| Crystal | System | Theory | Remark | Result |
|---|---|---|---|---|
| initially bare Ta(110), after adsorbing 9.8 Cl per nm² | reaction Cl(g) → Cl(surface), 0.92 nm² cell | RPBE//r2SCAN+rVV10 | r2SCAN+rVV10 missed its lab check | mean reaction energy between zero coverage and this coverage -3.81 eV |
| W(110) surface carrying 7.1 adsorbed sulfur atoms per nm², with no termination before adsorption | reaction S(g) → S(surface), cell area 0.85 nm² | r2SCAN+rVV10 | this method missed its lab check | mean reaction energy between zero coverage and this coverage -6.32 eV |
| S/ZrN(100) with 2.4 S atoms nm⁻² adsorbed on the originally clean surface | reaction S(g) → S(surface), cell area 0.84 nm² | r2SCAN+rVV10 | not checked against measurements | mean reaction energy between zero coverage and this coverage -4.96 eV |
| initially bare GaN(10-10), after replacing 2 N by 3 O at 3.0 places per nm² | reaction 2 N(surface) + 3 H2O(g) → 3 O(surface) + 2 NH3(g), cell area 0.99 nm² | RPBE//r2SCAN+rVV10 | not checked against measurements | mean reaction energy between zero coverage and this coverage -2.65 eV; average reaction energy from 2.0 per nm² to this coverage -2.35 eV |
| rearranged form of bare monoclinic ZrO2(001), after adsorbing 11.2 HF per nm² | reaction HF(g) → HF(surface, split or whole), 1.07 nm² cell | RPA@PBEsol//r2SCAN+rVV10 | not checked against measurements; a rebuilt layer, which a real surface needn't reach | mean reaction energy between zero coverage and this coverage -1.54 eV |
| Ru(10-10) surface carrying 17.4 adsorbed bromine atoms per nm², with no termination before adsorption | reaction HBr(g) → Br(surface) + 1/2 H2(g), cell area 0.92 nm² | RPBE//r2SCAN+rVV10 | r2SCAN+rVV10 missed its lab check; a lower structure may exist; a rebuilt layer, which a real surface needn't reach; its electronic state is in doubt; r2SCAN+rVV10's magnetism here may be an artefact | mean reaction energy between zero coverage and this coverage -0.21 eV |
| initially bare α-Al2O3(1-102), after replacing 4.1 O per nm² by 2 F each | reaction O(surface) + 2 HF(g) → 2 F(surface) + H2O(g), 1.22 nm² cell | r2SCAN+rVV10 | not checked against measurements; a rebuilt layer, which a real surface needn't reach | mean reaction energy between zero coverage and this coverage -2.31 eV; average reaction energy from 1.6 per nm² to this coverage -2.37 eV |
| AlN(0001), with three F for every four top Al atoms, after replacing 1.0 N per nm² by 3 F each | reaction N(surface) + 3 HF(g) → 3 F(surface) + NH3(g), 1.00 nm² cell | RPA@PBEsol//r2SCAN+rVV10 | not checked against measurements; a rebuilt layer, which a real surface needn't reach; the polar slab has an unscreened field | mean reaction energy between zero coverage and this coverage -4.07 eV |
| partially F-substituted Ge(100)-(2×1) with one OH and one H per dimer and all OH on the same side of the row, 0.8 OH nm⁻² exchanged for F | reaction OH(surface) + 1/2 F2(g) → F(surface) + 1/2 O2(g) + 1/2 H2(g), cell area 1.28 nm² | rev-vdW-DF2//r2SCAN+rVV10 | r2SCAN+rVV10 missed its lab check on metals | mean reaction energy between zero coverage and this coverage -0.56 eV |
| initially bare Si(111), with adatoms and rest atoms (2×2), after adsorbing 3.9 Br per nm² | reaction Br(g) → Br(surface), 1.53 nm² cell | rev-vdW-DF2//r2SCAN+rVV10 | r2SCAN+rVV10 missed its lab check on metals | mean reaction energy between zero coverage and this coverage -3.45 eV |
| clean C(100)-(2×1) surface of diamond, with symmetric dimers, after uptake of 7.9 Cl atoms/nm² | reaction 1/2 Cl2(g) → Cl(surface), cell area 1.01 nm² | RPBE//r2SCAN+rVV10 | r2SCAN+rVV10 missed its lab check on metals; r2SCAN+rVV10's magnetism here may be an artefact | mean reaction energy between zero coverage and this coverage -1.52 eV; average reaction energy from 4.0 per nm² to this coverage -1.36 eV |
| originally bare rutile-type SnO2(110) slab with 2.3 O nm⁻² removed and 2 F added in place of each | reaction O(surface) + 2 HF(g) → 2 F(surface) + H2O(g), cell area 1.29 nm² | r2SCAN+rVV10 | not checked against measurements; sensitive to the slab's thickness | mean reaction energy between zero coverage and this coverage -2.15 eV; average reaction energy from 1.6 per nm² to this coverage -1.98 eV |
| hydroxylated MgO(111), with 13.1 bridging OH per nm², after replacing 9.8 OH per nm² by F | reaction OH(surface) + 1/2 F2(g) → F(surface) + 1/2 O2(g) + 1/2 H2(g), 0.92 nm² cell | HSE06//r2SCAN+rVV10 | not checked against measurements | mean reaction energy between zero coverage and this coverage -1.08 eV |
| Mo(211) surface carrying 16.5 adsorbed bromine atoms per nm², with no termination before adsorption | reaction Br(g) → Br(surface), cell area 0.97 nm² | r2SCAN+rVV10 | this method missed its lab check; a rebuilt layer, which a real surface needn't reach; r2SCAN+rVV10's magnetism here may be an artefact | mean reaction energy between zero coverage and this coverage -2.87 eV |
| 4H-SiC(11-20) with 1.9 F per nm² adsorbed onto the initially bare surface | reaction F(g) → F(surface), cell area 1.07 nm² | HSE06//r2SCAN+rVV10 | r2SCAN+rVV10 missed its lab check on metals | mean reaction energy between zero coverage and this coverage -5.30 eV |
| reconstruction of the F-bearing fluorinated (10-10) face of hexagonal wurtzite ZnO, with 0.7 O removed per nm² and 2 F put in place of each | reaction O(surface) + F2(g) → 2 F(surface) + 1/2 O2(g), cell area 1.34 nm² | HSE06//r2SCAN+rVV10 | not checked against measurements | mean reaction energy between zero coverage and this coverage -3.85 eV |
| Cl/In0.5Ga0.5As(110) with 12.3 Cl atoms nm⁻² adsorbed on the originally clean surface | reaction 1/2 Cl2(g) → Cl(surface), cell area 1.46 nm² | RPBE//r2SCAN+rVV10 | r2SCAN+rVV10 missed its lab check on metals; a rebuilt layer, which a real surface needn't reach; the alloy is an ordered stand-in | mean reaction energy between zero coverage and this coverage -1.30 eV; average reaction energy from 11.0 per nm² to this coverage -1.38 eV |
| rearranged fluorinated (0001) surface of hexagonal La2O3, with F, after uptake of 0.8 HF per nm² | reaction HF(g) → HF(surface, split or whole), cell area 1.20 nm² | HSE06//r2SCAN+rVV10 | not checked against measurements; a rebuilt layer, which a real surface needn't reach | mean reaction energy between zero coverage and this coverage -0.94 eV |
| Ir(100) surface carrying 20.4 adsorbed chlorine atoms per nm², with no termination before adsorption | reaction HCl(g) → Cl(surface) + 1/2 H2(g), cell area 1.18 nm² | RPBE//r2SCAN+rVV10 | r2SCAN+rVV10 missed its lab check; a rebuilt layer, which a real surface needn't reach; r2SCAN+rVV10's magnetism here may be an artefact | mean reaction energy between zero coverage and this coverage 0.27 eV |
| fluorinated TiO2(anatase)(001), 4.7 terminal F per nm², with 2.3 O per nm² replaced by 2 F each | reaction O(surface) + 2 HF(g) → 2 F(surface) + H2O(g), cell area 1.28 nm² | HSE06//r2SCAN+rVV10 | not checked against measurements; a rebuilt layer, which a real surface needn't reach | mean reaction energy between zero coverage and this coverage -1.12 eV; average reaction energy from 1.6 per nm² to this coverage -1.10 eV |